Crystal	Symmetry	System	Method	Result
InGaTe2 (indium gallium telluride)	I222, orthorhombic	(010) plane strained biaxially by -1%	DFT (PBE)	strain-induced change in total energy 1.022 meV per atom; average of the two in-plane principal stresses (tension taken as positive) -0.466 GPa
MgSnSeTe	P4/mmm, tetragonal	+0.75% strain applied along the [110] axis	DFT (LDA)	strain-induced change in total energy 0.404 meV per atom; uniaxial stress (+ tensile, − compressive) 0.744 GPa
Sn4SSeTe2	P2/m, monoclinic	(001) plane strained biaxially by -3%	rev-vdW-DF2	strain-induced change in total energy 10.87 meV per atom; average of the two in-plane principal stresses (tension taken as positive) -2.035 GPa
B20 ruthenium monosilicide	-	(001) plane strained biaxially by -0.75%	DFT (LDA)	strain-induced change in total energy 1.524 meV per atom; average of the two in-plane principal stresses (tension taken as positive) -2.578 GPa